{"compound": "Cl2GdH", "space_group": "P63/mmc, #194", "method": "r²SCAN+rVV10", "Bader partial charge averaged over Gd sites [e]": 1.99, "Bader partial charge averaged over H sites [e]": -0.59, "Bader partial charge averaged over Cl sites [e]": -0.70}
{"compound": "Sr3Zn2Ga2", "space_group": "C2/m", "method": "r2SCAN", "Bader partial charge averaged over Sr sites [e]": 1.31, "Bader partial charge averaged over Zn sites [e]": -1.01, "Bader partial charge averaged over Ga sites [e]": -0.95}